crystal	space group	system	functional	magnetization M [μB/atom]
monoclinic lithium cobalt fluoride LiCoF4	P21/c	AFM, alternating (001) planes	PBEsol	0.0
orthorhombic hafnium titanium vanadium oxide HfTi2VO8	Pmmm	strained +1.8% in shear between [010] and [001]	PBE	0.1
TiVO4	P21/c	+1.5% biaxial strain in the (001) plane	WC	0.2
GdPtHgCd	F-43m	-	PBE	1.8